Simulation summary

the gas-phase dissociative ionization e⁻ + MgCp(SH) → MgCp + SH⁺ + 2 e⁻ by CCSD(T)//ωB97X-D3(BJ) (remark: not checked against measurements) -> Eth (thermochemical, 0 K) 13.99 eV
gas-phase dissociative ionization e⁻ + Ti(tBu)Cl3 → TiCl3⁺ + tBu + 2 e⁻ by B2GP-PLYP-D3(BJ)//ωB97X-D3(BJ) (remark: not checked against measurements) -> Eth (thermochemical, 0 K) 10.95 eV
the gas-phase ion-pair formation e⁻ + Si(CF3)F → Si(CF3)⁺ (rearranged) + F⁻ + e⁻ by ωB97M-V//ωB97X-D3(BJ) (remark: not checked against measurements) -> Eth (thermochemical, 0 K) 9.36 eV
gas-phase dissociative electron attachment e⁻ + Zr(MeCp)(OMe) → Zr(MeCp) + OCH3⁻ by B2GP-PLYP-D3(BJ)//ωB97X-D3(BJ) (remark: not checked against measurements; a ground state's spin is unsure; an electronic state is unsure) -> Eth (thermochemical, 0 K) 4.03 eV
the gas-phase dissociative ionization e⁻ + Zr(MeCp)Me → Zr(MeCp)⁺ + CH3 + 2 e⁻ by r²SCAN-D4//ωB97X-D3(BJ) (remark: not checked against measurements) -> Eth (thermochemical, 0 K) 8.22 eV
the gas-phase dissociative ionization e⁻ + SiEtCl2 → SiEtCl⁺ + Cl + 2 e⁻ by ωB97M-V//ωB97X-D3(BJ) (remark: not checked against measurements) -> Eth (thermochemical, 0 K) 11.66 eV
gas-phase dissociative ionization e⁻ + TaMe5 → TaMe4⁺ + CH3 + 2 e⁻ by B2GP-PLYP-D3(BJ)//ωB97X-D3(BJ) (remark: not checked against measurements) -> Eth (thermochemical, 0 K) 8.00 eV
gas-phase ion-pair formation e⁻ + SiCl2(OMe2) → SiCl2⁻ + Me2O⁺ + e⁻ by PBE0-D3(BJ)//ωB97X-D3(BJ) (remark: not checked against measurements) -> Eth (thermochemical, 0 K) 8.95 eV
gas-phase dissociative ionization e⁻ + TiCp(OH) → TiCp + OH⁺ + 2 e⁻ by B2GP-PLYP-D3(BJ)//ωB97X-D3(BJ) (remark: not checked against measurements; a ground state's spin is unsure) -> Eth (thermochemical, 0 K) 18.46 eV
dissociative electron ionisation of isolated Pt(CO)2(NH3) (products: Pt(CO)2, NH3⁺, 2 e⁻) by CCSD(T)//ωB97X-D3(BJ) (remark: not checked against measurements) -> Eth (thermochemical, 0 K) 10.53 eV
ion-pair production in the gas phase (e + CO(OH)2 → C(OH)2⁺ + O⁻ + e), parent molecule: carbonic acid by ωB97M-V//ωB97X-D3(BJ) (remark: not checked against measurements) -> Eth (thermochemical, 0 K) 14.25 eV
gas-phase dissociative ionization e⁻ + GaCl(NEtMe) → Ga(NEtMe)⁺ + Cl + 2 e⁻ by ωB97M-V//ωB97X-D3(BJ) (remark: not checked against measurements) -> Eth (thermochemical, 0 K) 9.72 eV
the gas-phase dissociative ionization e⁻ + SiH3(OEt) → SiH3 + OEt⁺ (rearranged) + 2 e⁻ by B2GP-PLYP-D3(BJ)//ωB97X-D3(BJ) (remark: not checked against measurements) -> Eth (thermochemical, 0 K) 10.98 eV
gas-phase ion-pair formation e⁻ + C6H5I → C6H4I⁺ (SMILES Ic1[c]cccc1) + H⁻ + e⁻, parent molecule: iodobenzene by r²SCAN-D4//ωB97X-D3(BJ) (remark: not checked against measurements) -> Eth (thermochemical, 0 K) 12.27 eV
gas-phase dissociative ionization e⁻ + Hdmpd → CH3C(CH)CH3⁺ (rearranged) + CH3CCH2 + 2 e⁻, parent molecule: 2,4-dimethyl-1,3-pentadiene by ωB97M-V//ωB97X-D3(BJ) -> Eth (thermochemical, 0 K) 11.65 eV
gas-phase electron-impact dissociative ionization e + AlH2(NiPr2) → AlH2⁺ + NiPr2 + 2e by B2GP-PLYP-D3(BJ)//ωB97X-D3(BJ) (remark: not checked against measurements) -> Eth (thermochemical, 0 K) 11.06 eV